First-principles data

[HSE06 + SOC] SiGe (75% Ge)/SiGe (25% Ge) heterojunction (substrate: Si0.25Ge0.75(110)): CBO (Si0.75Ge0.25 relative to Si0.25Ge0.75) = -0.326 eV, VBO (Si0.25Ge0.75 relative to Si0.75Ge0.25) = 0.301 eV, theoretical E_g(Si0.25Ge0.75) = 0.943 eV, theoretical E_g(Si0.75Ge0.25) = 0.917 eV
[r²SCAN+rVV10] cubic Dy2O3(110) covered by orthorhombic NbB(001): closest atomic contact across the interface = 1.99 Å, interfacial dipole shift = 1.51 eV
[r²SCAN+rVV10] cubic SrO(100) covered by fcc Pd(100) (remark: this method failed a lab check: work of separation): W_sep = 1.15 J/m2
[r²SCAN+rVV10] trigonal Si3N4(10-10) covered by bcc Li(110) (remark: this method failed a lab check: work of separation): W_sep = 2.99 J/m2
[DFT (r2SCAN)] La/6H-SiC(0001) metal-semiconductor junction: energy per unit interface area = 0.45 J/m2
[r²SCAN+rVV10] Au(111)/Al2O3(0001) (corundum type) interface: interface spacing = 2.32 Å
[r²SCAN+rVV10] Re(0001)/Si-terminated X1 oxyorthosilicate-type La2SiO5(010) interface (remark: this method failed a lab check: a work of adhesion's change between two substrates): W_sep = 1.11 J/m2, W_ad (capped at 2γ_metal) = 1.11 J/m2, θ_c = 131 degrees
[r²SCAN+rVV10 with HSE06 band edges] MoTe2 on GeH: CBO (MoTe2 relative to GeH) = -0.554 eV
[DFT (r2SCAN)] ZrO2 with a crystalline W3Al metal gate, interfacial oxygen 2 nm⁻² (remark: a learned potential made the glass; this method failed its lab check): effective work function = 3.988 eV
[r²SCAN with hybrid band edges] Al0.8Si0.2O0.97N0.42 on GaN (remark: a learned potential made the glass): ΔE_v (hole barrier) = 0.28 eV
[r²SCAN+rVV10] tetragonal AgInSe2(110) covered by orthorhombic Sc2Te3(001): W_sep = 0.86 J/m2, closest atomic contact across the interface = 2.74 Å, interfacial dipole shift = -0.19 eV
[r²SCAN+rVV10 with HSE06 band edges] sodalite-type Ca4Al6O13(100)/cubic LuNiSb(100): VBO (Ca4Al6O13 relative to LuNiSb) = -4.48 eV, CBO (Ca4Al6O13 relative to LuNiSb) = 0.77 eV
[r²SCAN+rVV10 with HSE06 band edges] monolayer HfSeS stacked on monolayer MoSSe: CBO (HfSeS relative to MoSSe) = -1.064 eV
[r²SCAN+rVV10 with HSE06 band edges] P6/mmm AlB2(10-11) on Amm2 BaTiO3(100) (remark: this method failed a lab check: a barrier's change between two metals on one substrate): Schottky barrier Φ_n = 0.19 eV, Schottky barrier Φ_p = 3.32 eV
[r²SCAN+rVV10] zinc-blende ZnTe(100) covered by cubic CuI(100), coincidence cell 2: W_sep = 1.18 J/m2, minimum atom–atom separation across the interface = 2.51 Å, potential step due to the interface dipole = 0.19 eV
[r²SCAN+rVV10] Pm-3m YPt3(100) on P4/nmm CaHCl(001) (remark: this method failed a lab check: work of separation): W_sep = 0.61 J/m2